Calculated properties

Within GGA-PBEsol, a (010) slab of ordered In0.6Ga0.4P0.6As0.4 (space group Imm2) (d_slab = 6.1 Å) is found to have a surface energy per unit area of 0.72 J/m2.
A free-standing 2D crystal of ZnMnCl4 was studied in GGA-PBE, where its electron affinity equals 4.48 eV.
Hafnium at the zirconium position (site 3 of 3) in Zr5C2N3 (space group R-3m) (6.67% Hf-doped) was studied in GGA-PBEsol, where its DOS within ~0.4 eV of E_F equals 0.259 states/eV per atom.
Within SevenNet-l3i5 (machine-learned potential), the (010) surface of Ta2O5 (space group Cmmm) (6.5 Å film) is found to have a surface energy per unit area of 0.71 J/m2.
Within DFT-LDA, a neutral Ru vacancy in RuIr (space group P-6m2) (36-atom cell) is found to have an average outward relaxation of the first-neighbor shell around the defect of -0.014 Å and a maximum displacement of a host atom from its unrelaxed position of 0.043 Å.
A neutral Al vacancy (next to 2 Al and 1 Cu) in Hf2CuAl3 (space group Cm) (36-atom cell, from the pure elements) was studied in GGA-PBE (remark: doubtful: it includes the strain energy of another functional's geometry), where its formation enthalpy equals 2.24 eV.
Within MACE-MPA-0+D3(BJ) (machine-learned potential), ordered BiSbS1.5Te0.5Se (space group Pm) is found to have a formation energy per atom of -0.37 eV/atom.
Within revPBE+SOC, a (11-20) slab of nickeline (nickel monoarsenide) (d_slab = 9.1 Å) is found to have a DOS within ~0.4 eV of E_F of 0.580 states/eV per atom.
A neutral arsenic monovacancy in CuAu-ordered In0.5Al0.5As (biaxial ε_∥ = +2% on (001), 32 atoms/cell) was studied in PBE+D3 (remark: doubtful), where its total spin moment per cell equals 0.001 μB and its largest local spin magnetic moment μ_spin equals 0.000 μB.
Within GGA-PBEsol, neutral sulfur on the tin site (site 1 of 2) in SnSSe (space group R3m) (pure-element reservoirs, 24-atom supercell) is found to have a formation enthalpy of 2.37 eV.
A (0001) slab of Ru3Mo (space group P6_3/mmc) (d_slab = 8.6 Å) was studied in r2SCAN meta-GGA (remark: doubtful: it includes the strain energy of another functional's geometry), where its surface energy per unit area equals 2.52 J/m2.
Within revPBE, a (110) slab of PtVSi (space group F-43m) (d_slab = 10.2 Å) (remark: doubtful) is found to have a work function Φ of 4.46 eV.